Computed values

PET-OMat-S (machine-learned potential) gives HfTi3Mo2Pt2 [I4mm] (+1.2% biaxial strain in the (110) plane) a ΔE vs. the undeformed cell of 2.964 meV/atom and an average in-plane normal stress (+ tensile, − compressive) of 2.476 GPa.

DFT-HSE06 gives NiAs-type scandium monotelluride (under uniaxial strain of +3% in the [11-20] direction, other dimensions fixed) (remark: doubtful) an average Fermi velocity of 4.474 10⁵ m/s.

MS2 predicts that Sn2Cs2PSb [P3m1] has a formation energy from the elements of -0.32 eV/atom.

DFT-r2SCAN gives CsK2AsO4 [I-42m] (at 5 GPa) a calculated bandgap energy of 4.73 eV.